Simulation summary

With GGA-PBEsol, we obtain for Zr substituting for Y in YIr2Si2 (Cmme) (1 in 6) a substitutional energy of 0.66 eV. With WC, we obtain for substitutional Te on the P site (Te(P)) (9-fold site) in TiIrP (P31m) (1 out of 9) (remark: doubtful: it includes the strain energy of another functional's geometry) a substitutional energy of 3.10 eV. With vdW-DF3-opt2, we obtain for substitutional Zn on the Cu site (Zn(Cu)) in RbCu4Se3 (P4/mmm) (1 out of 16) (remark: doubtful: it includes the strain energy of another functional's geometry) a substitutional energy of -0.61 eV. Calculations on substitutional Cu on the Ni site (Cu(Ni)) in Zr2Ni2Ag (P4/mbm) (1 out of 12) with AM05 (remark: doubtful: it includes the strain energy of another functional's geometry) yield a substitutional energy of 0.57 eV. Calculations on substitutional Te on the I site (Te(I)) in Sr2OI2 (Ibam) (1 out of 12) with r²SCAN yield a substitutional energy of 2.19 eV. Calculations on substitutional K on the Ba site (K(Ba)) in BaRhIrSn2 (I-4m2) (1 out of 5) with r2SCAN+D3(BJ)-ATM yield a substitutional energy of 1.43 eV. Calculations on substitutional Bi on the Cd site (Bi(Cd)) (site 1 of 3) in Cd3Hg5Se8 (Pm) (1 out of 6) with LDA (remark: doubtful: it includes the strain energy of another functional's geometry) yield a substitutional energy of 1.69 eV. With r²SCAN, we obtain for substitutional Mn on the Zr site (Mn(Zr)) in monoclinic zirconia (P21/c) (1 out of 8) a substitutional energy of 6.24 eV. Calculations on substitutional Hg on the Li site (Hg(Li)) in Li2Cu2TeO6 (C2/m) (1 out of 8) with MACE-MPA-0 (machine-learned potential) yield a substitutional energy of 3.80 eV. Calculations on substitutional Li on the Cu site (Li(Cu)) in MgPd2Cu (C2/m) (1 out of 8) with HSE yield a substitutional energy of -0.48 eV. Calculations on W substituting for Ta (next to 5 As, 3 P and 3 Ta) in Ta3MoAs4P4 (Cm) (1 in 9) with HSE yield a substitutional energy of 1.43 eV. Calculations on Cl substituting for N in BaPdN (P42/mmc) (1 in 8) with r²SCAN (remark: doubtful) yield a substitutional energy of -1.20 eV. Calculations on Te substituting for I in RbSr2O6I (R-3) (1 in 4) with GGA-PBEsol yield a substitutional energy of -0.85 eV. Calculations on substitutional Te on the P site (Te(P)) (next to 2 Al and 2 B) in GaAl3B2P6 (C2) (1 out of 18) with optB86b-vdW (remark: doubtful: it includes the strain energy of another functional's geometry) yield a substitutional energy of 1.61 eV. With GGA-PBEsol, we obtain for substitutional Cu on the Ir site (Cu(Ir)) in IrRh (R-3m) (1 out of 16) (remark: doubtful) a substitutional energy of 0.22 eV. Calculations on Sb substituting for S (site 3 of 3) in Mg2Pb2S3Se (Pm) (1 in 12) with GGA-PBEsol yield a substitutional energy of 2.85 eV.